We ran r2SCAN+rVV10 on one NO molecule in organosilicate glass (SiCOH) with one methyl group to each Si (modelled as Si22C22O33H66) (at one cell's bottleneck, centred 2.22 Å from the nearest atom of the undisturbed glass, closest contact O to H 2.39 Å) (remark: the glass is a bond-switching model; the search can miss sites where the gas takes an electron or reacts; the gas only turns or shifts at the saddle; the barrier is only a lower bound for its path; a lower path may be missing) and found that its length of the diffusive jump over the energy barrier is 0.2 Å, its max net atomic shift over the hop (glass atoms only) is 0.1 Å, its activation energy for that single hop out of the shallower well (coarser computational settings) is 0.34 eV and its barrier height of that single hop above the lower of its two minima, at coarser numerical settings is 0.37 eV.